[CCSD(T)//ωB97X-D3(BJ)] the gas-phase dissociative electron attachment e⁻ + SiCl2(PMe3) → SiCl(PMe3) + Cl⁻ (remark: not checked against measurements): 0 K thermochemical threshold energy = 0.66 eV
[HSE06 ΔSCF on r2SCAN+rVV10 geometries] dried amorphous SiO2, with strained, exposed Si and 1.4 free OH per nm², C atom (in C2H5; bonded to 2 H and C, and to Si of the surface) of reacted AlEt3 (split into C4H10Al (on O) and C2H5 (on Si)), coverage 0.69 per nm² (remark: not checked against measurements; one small patch, and a learned potential made the glass; the surface is metastable, as it has a lower form; other products may be lower): C 1s chemical shift referenced to C attached to 2 H, C and Al in triethylaluminum (TEA) vapor = 0.95 eV
[ωB97M-V//ωB97X-D3(BJ)] reaction MnO2Cl(g) + e⁻ → MnO2(g) + Cl⁻(g) (remark: not checked against measurements; unsure, as CCSD(T) disagrees; a ground state's spin is unsure): 0 K thermochemical threshold energy = -0.47 eV
[r2SCAN-D4//ωB97X-D3(BJ)] the gas-phase dissociative ionization e⁻ + GaMe2(tBu) → GaMe(tBu) + CH3⁺ + 2 e⁻ (remark: not checked against measurements): 0 K thermochemical threshold energy = 13.07 eV
[RPBE on r2SCAN+rVV10 geometries] lone manganese atom on a free-standing one-layer 1H-WS2 membrane with a small pore of two neighbouring missing S columns (remark: the same calculation in r2SCAN+rVV10 missed its lab check): E_sheet + E_free atom − E_sheet+atom at the most stable site = 2.61 eV, transition-state energy for penetration relative to the free atom = -0.04 eV, energy at the global minimum site vs. adatom on the pristine sheet = -2.66 eV, ΔETS for passing through the sheet (ref. adatom on pristine sheet) = -0.09 eV
[GGA-PBEsol] Sn-segregated Cu(111)/Ti(0001) coincidence interface, interfacial solute density of one atom per 0.66 nm², 4:3 surface cells in coincidence at 30°, titanium layer strained by -0.6% and -0.6% (remark: the same calculation in r2SCAN missed its lab check; an idealized interface, with no sites tried inside the Ti; the conductor would break within itself first): change in Griffith work of interfacial separation per solute atom (Rice-Wang, negative if embrittling), solute on the titanium fracture surface = -1.03 eV
[rev-vdW-DF2] subsurface N migration toward the (10-10) surface of Ru, 1.4 at./nm² of N, subsurface-to-surface migration between the most stable sites, starting depth up to 2.15 Å: overall activation energy (no ZPE) = 0.00 eV, ZPE(TS) − ZPE(IS) = -0.01 eV, kinetic prefactor (300 °C) = 5.5e+12 s⁻¹
[DD-PBE0 on HSE06 geometries] BN [F-43m], interstitial N, charge 0, spin 1/2, about D2 symmetry, nucleus: N with 1 N at 1.27 Å and 2 B at 1.44 Å, part of the defect and with the most spin, mean of 2 alike: isotropic part of the nitrogen-14 hyperfine tensor = 11.2 MHz, ¹⁴N anisotropic hyperfine constant b (A∥ = a + 2b) = 23.3 MHz, ¹⁴N quadrupole coupling constant e²qQ/h = -4.24 MHz, spin-up minus spin-down electron count in the atom's Voronoi cell = 0.370 electrons
[rev-vdW-DF2//r2SCAN+rVV10] bare tungsten(110), full inhibitor layer of benzoic acid (bound by PhCOOH → C7H5O2* + ½ H2), surface cell area 1.48 nm², 2.0 molecules nm⁻² (remark: r2SCAN+rVV10 missed its lab check on layers' densities and losses): reaction energy per molecule, averaged over the layer = -4.13 eV, reaction energy for reinstating the most weakly bound molecule in the layer = -4.27 eV
[LDA] Ruddlesden-Popper Sr3Ti2O7 with 1 Ca for Sr in 2 formula units, stress-free, space group P1, the ideal Ruddlesden-Popper cell's axes a ≤ b (remark: not checked against measurements; the cell is polar, so this may be a frozen ferroelectric's response; includes local shifts around the defects): formal-charge ionic polarization = 4.8 μC/cm²
[LDA] polar orthorhombic (Pca21) Hf0.5Zr0.5O2 with Mg on 3.12% of the cation sites and compensating vacancies on 1.56% of the O sites, ε = 0% (biaxial), (001) film, Zr16Hf15MgO63 SQS supercell, uniform P reversal along the tetragonal-mediated path (remark: not checked against measurements): energy barrier for polarization reversal = 45.9 meV per formula unit, energy difference between the reversed and initial states at fixed dopant positions = 9.7 meV per formula unit, spontaneous polarization Ps (half the switched charge along c) = 52.2 μC/cm²
[r2SCAN+rVV10 on rescaled rev-vdW-DF2 geometries] Nb substituting for one Si atom at a depth of 0.6 Å in Si-terminated C54 TiSi2(111), lattice constants ordered a < b < c (remark: the same calculation in rev-vdW-DF2 missed its lab check on pure metals; the clean surface is partly reconstructed): substitution energy E_sub (Nb on the Si site, elemental solid reference states) = 1.92 eV, energy of the impurity at this site relative to the same kind of site 4.4 Å deep (negative means more stable here) = 0.47 eV
[r2SCAN+rVV10 on r2SCAN geometries] interstitial Sn atom in fluorinated silicate glass (SiOF) containing 7% F, average of the lowest-energy sites of the cells (remark: not checked against measurements; the glass is a bond-switching model): charge-state transition level (2+/+) referenced to the VBM = 2.29 eV, charge-state transition level (+/0) referenced to the VBM = 3.83 eV
[r2SCAN with semicore states] amorphous In-Ga mixed oxide with a molar In-to-Ga ratio of 1:1, In atom (bonded to 7 O at 2.19 to 2.37 Å), quenched sample no. 4, free of defects (remark: such values missed their lab check, which had only other elements; a learned potential made the glass): C_Q (e²qQ/h) of ¹¹⁵In = 115 MHz
[r2SCAN+rVV10] MoCl5 on fluorinated monoclinic HfO2(-111) with 18.3 F/nm², undissociated, 0.76 molecules/nm² (remark: not checked against measurements; the surface is metastable, as it has a lower form; a bond of the surface opens): E_slab+ads − E_slab − E_ads,free = -0.93 eV
[ωB97M-V//ωB97X-D3(BJ)] the gas-phase dissociation GeCl(NH2)2⁺ → Ge(NH2)2⁺ + Cl (remark: not checked against measurements): dissociation energy at 0 K = 3.84 eV
[r2SCAN+rVV10//rev-vdW-DF2] surface reaction Ta(CH3CH(CH2)CH3)I4(ads) → Ta(CH3C(CH2)CH3)I4(ads) + H(ads) on Al-terminated Al3Ta(110) (remark: this method puts whole depositions too far uphill): surface reaction energy ΔE, each adsorbate in its own cell = 0.61 eV
[HSE06-D3(BJ)//r2SCAN+rVV10 with a ωB97M-V cluster correction] H-Ge(110) surface with each top Ge atom singly terminated, etch step (*Ge)(*GeH)2GeF + HF(g) + H2O(g) → (*Ge)(*GeH)GeF2 + *GeH2 + H2O(g) (HF breaking the Ge-Ge chain bond, with H2O as the proton's relay), supercell cross-section 1.36 nm² (remark: r2SCAN+rVV10 missed its lab check on barriers): activation energy from the adsorbed state = 2.65 eV, TS energy relative to isolated reactants = 1.77 eV, energy barrier for the back reaction from the adsorbed product complex = 1.57 eV
[r²SCAN] interstitial H in amorphous In-Ga-Zn oxide (In:Ga:Zn = 1:1:2), 162-atom sample no. 5, Fermi level at the conduction band minimum, against ½H2 (remark: a learned potential made the glass; the activation energy is too high, to judge by measurements): combined formation (lowest) and long-range migration energy, E_f + Eb, in the +1 charge state = 0.06 eV
[PBEsol ΔSCF on r2SCAN+rVV10 geometries] clean (110) surface of RuAl, Al atom (bonded to 2 C and Cl, and to 2 Ru and Al of the surface) of intact adsorbed AlMe2Cl, surface coverage 1.00 nm⁻² (remark: not checked against measurements; at best metastable, as a reacted form is lower): Al 2p3/2 binding energy shift relative to Al bonded to 2 C and Cl in gas-phase AlMe2Cl, with the work function of the adsorbate-free surface added = -2.68 eV
[transition-state theory on rev-vdW-DF2//r2SCAN+rVV10 (no better than guessing on published processes)] bare Mo(110) vs. amorphous Si3N4 (4.3 nm⁻² NH2, 4.3 nm⁻² NH), initial uptake of MoO2Cl2 after the inhibitor pivalic acid (100 Pa; a layer with a one-molecule gap in each cell wherever it stays), p_precursor = 10 Pa (remark: this method missed its lab check on sticking probabilities; first steps on ideal surfaces, not a film's selectivity; one patch of a glass that a learned potential made; the slab has a lower form; this approach missed its lab check on selectivity): log10 of the relative uptake rate on Mo(110) versus Si3N4 at 250 °C = 11.2
[HSE06 on r2SCAN+rVV10 geometries] zb-GaN:Hf with Hf on 6.25% of cation sites and compensating cation vacancies on 2.08%, σ = 0, single SQS configuration, Ga44Hf3N48 (remark: this method missed its lab check): calculated E_gap (counting any defect levels) = 2.30 eV
[r2SCAN with HSE06 band edges] rhombohedral BaO3Ti, Ge at the Ba position (remark: a further charge may be stable): highest stable charge state = 2 e, lowest value of q among the stable charge states = 0.00 e
[ωB97M-V/SMD//B3LYP-D4 with 12 explicit outer waters and a learned potential's vibrations] aqueous conversion of [Ce(C2HO4)(H2O)7]²⁺ (capped square antiprismatic, doublet, ligand bound by 2 carboxyl O, protonated at carboxyl O) to [Ce(C2HO4)(H2O)6]²⁺ (dodecahedral, doublet, ligand bound by 2 carboxyl O, protonated at carboxyl O), balanced by liquid water; ligand, in any protonation state: oxalate (remark: not checked against measurements; unsure by about 10 kJ/mol): change in standard Gibbs free energy at 25 °C = 11.0 kJ/mol
[r2SCAN+rVV10] WF6 on fluorinated β-Ga2O3(010) (2.9 terminal F and 8.7 bridging F per nm²), undissociated, 0.73 molecules/nm² (remark: the surface is metastable, as it has a lower form): distortion energy of the surface on adsorption = 0.83 eV, adsorbate distortion energy = 1.79 eV, E_int between the deformed adsorbate and surface = -3.72 eV, change in nonlocal dispersion energy on adsorption = -0.39 eV
[r2SCAN+rVV10] BPSG (Si28B6P4O75 model, Si:B:P = 14:3:2), one NO molecule, site of lowest insertion energy in one supercell, nearest atom of the unperturbed glass 3.1 Å from its center, tightest contact N–O 2.92 Å, thermal motion neglected (remark: the glass is a bond-switching model; the search can miss sites where the gas takes an electron or reacts): harmonic vibrational frequency of the guest's highest mode with the glass atoms frozen = 1990 cm-1, 2nd largest harmonic wavenumber of the guest species with the host immobilized = 140 cm-1, rigid-host harmonic frequency ω of guest mode 3 (in descending order of frequency) = 100 cm-1, 4th highest harmonic vibrational wavenumber of the guest in the rigid glass = 70 cm-1, 5th highest harmonic vibrational wavenumber of the guest in the rigid glass = 50 cm-1, 6th highest harmonic vibrational wavenumber of the guest in the rigid glass = 30 cm-1
[GGA-PBEsol] wurtzite Al0.75Sc0.25N with La on 4.17% of the cation sites, stress-free, one quasi-random Al34Sc12La2N48 cell: clamped static relative permittivity perpendicular to the c axis = 10.54, static dielectric constant along c at fixed strain = 13.87
[LAK on r2SCAN+rVV10 geometries] 2H-MoTe2 (P63/mmc) with As on 2.08% of the Te sites (5.4×10²⁰ cm⁻³), bulk layered crystal, periodic array of neutral dopants, at the undoped r2SCAN+rVV10 lattice, no spin-orbit coupling (remark: not checked against measurements): magnetic moment per impurity atom = 0.45 μ_B, magnetisation projected onto the As atom = 0.04 μ_B, contribution of As's neighbours to the magnetic moment = 0.17 μ_B
[r2SCAN+rVV10//rev-vdW-DF2] the reaction Al(CH3CH(CH2)CH3)2Cl* → Al(CH3CH(CH2)CH3)Cl* + CH3CH(CH2)CH3* on Al/Co-terminated CoAl(110) (remark: the same calculation in rev-vdW-DF2 missed its lab check; no saddle, as the path falls straight to the products; the slab's lower magnetic state isn't used): activation energy along the proposed path, from the adsorbed reactant = 0.01 eV, maximum energy along the proposed reaction path, relative to the gas-phase reactant = -2.31 eV
[PBE0-D3(BJ)] gaseous IrHF2: Ir-H bond length (central atom to ligand) = 1.545 Å, Ir-F bond length (central atom to ligand) = 1.830 Å, intrinsic atomic orbital charge on the central Ir = 0.96 e, q_Bader(Ir), central atom = 1.12 e
[r2SCAN+rVV10] tetragonal (P42/nmc) ZrO2 with uncompensated vacancies on 1.56% of the O sites, clamped to the polar phase's (001) plane at +2% biaxial strain, in its own lowest orientation, Zr32O63 cell (remark: not checked against measurements; the tetragonal cell is distorted, and is tetragonal only on average): calculated E_gap (counting any defect levels) = 1.78 eV
[PBE0-D3(BJ)//ωB97X-D3(BJ)] CI3 + I⁺ + 2e⁻ channel in the electron ionization of gas-phase CI4: 0 K thermochemical threshold energy = 11.86 eV